Calculated properties

formula; space group; system; method; remark; result
monoclinic ScMgCo₄B₄; P2₁/m, monoclinic; -; r²SCAN; -; formation energy -0.39 eV per atom
Pt5Ge2; C2/c; (100) surface; r²SCAN; -; surface energy 1.11 J/m²
monoclinic Zr₃₂GeTe₃₁; Cm, monoclinic; -; r²SCAN; -; bulk modulus 91 GPa
(22̄1)-oriented triclinic Na₄Ni₅O₁₀ surface; P1̄, triclinic; -; r²SCAN+U; -; adsorption energy of H on an anion -1.46 eV
rhombohedral Ca₃LaP₃; R3c, rhombohedral; -; r²SCAN; -; net magnetic moment 0.00 μB per atom
orthorhombic TaSb₃O₇; C222₁, orthorhombic; -; a search for surface states (r²SCAN); the crystal distorts in a learned potential; "calculated reach of empty surface states into the gap 0.00 eV; calculated reach of filled surface states into the gap 0.00 eV; calculated part of the gap that surface states fill 0.00 eV"
orthorhombic Ag₅TlIn₇; Imm2, orthorhombic; -; r²SCAN; -; "density 8.83 g/cm³; energy above competing phases 34 meV/atom; cohesive energy 2.58 eV/atom; states at Fermi level 0.31 per eV per atom"
rhombohedral Nb₃Fe₈Pt; R3m, rhombohedral; -; r²SCAN; -; "elongation of the equilibrium shape 1; flatness of the equilibrium shape 1.03; share of the equilibrium shape on its main form of face 27 %; mean surface energy of the equilibrium shape 2.53 J/m²; formation energy of a 5 nm particle 0.157 eV per atom; sphericity of the equilibrium shape 0.98"
(001)-oriented tetragonal AgAu₅Al surface; P4/mmm, tetragonal; -; the study of adsorption in the RPA (on RPBE's orbitals and structures); -; energy of CO on one atom less that at its best other site, in the RPA -0.30 eV
(010)-oriented columbite-type nickel metavanadate surface; Pbcn, orthorhombic; -; r²SCAN+U+rVV10; -; "semilocal electron affinity 6.05 eV; semilocal ionisation energy 8.15 eV"
monoclinic Tm₅S₇; C2/m, monoclinic; -; r²SCAN; -; volume 21.7 Å³ per atom
hexagonal indium sulfide; P6₁, hexagonal; -; derived from HSE06, and from the study of doping limits (r²SCAN, against HSE06's band edges); -; span between the two doping limits 1.90 eV